Calculated properties

* 6H-perovskite Ba3InRu2O9, j: 0.1, double counting: following, bands: r2scan, kelvin: 600: r2SCAN+DMFT at 600 K with J = 0.1 eV, paramagnetic, with an assumed rate for phonons DMFT resistivity in the paramagnetic state at 600 K 894 μΩ·cm
* TiNiIr2 (P4/mmm): Ziman's formula (on r2SCAN's electron-phonon coupling, with PBEsol's spin-orbit correction) r2SCAN phonon-limited temperature coefficient of resistivity α at 300 K with any correction for spin-orbit coupling 0.368 % per K
* Zr3O3N2 (Cmcm), (110) surface: r2SCAN+rVV10 surface energy γ 1.3 J m-2
* Rb2MgSnTe4 (I-42m): Boltzmann equation in r2SCAN+rVV10 proportion of κL due to wave-like phonon tunnelling at 300 K (Boltzmann equation, r2SCAN) 5.47 %, maximum-to-minimum directional phonon thermal conductivity ratio at 300 K from vdW-corrected r²SCAN 1.94, smallest principal value of the lattice thermal conductivity tensor at 300 K from r²SCAN with van der Waals interactions 0.92 W/(m K), r2SCAN+vdW average phonon linewidth-to-frequency ratio at 300 K 1.8 %, r2SCAN BTE lattice thermal conductivity at 300 K, averaged over x, y and z 1.20 W/(m K)